We ran rev-vdW-DF2 on a bilayer of BiTeCl (Te-Bi-Cl from the bottom) in AbC BcA stacking (stacking order: bottom → top, anions: uppercase) (remark: not checked against measurements) and found that its valence band maximum with respect to the top-surface vacuum level is -7.030 eV and its CB edge position vs. top vacuum level is -6.067 eV.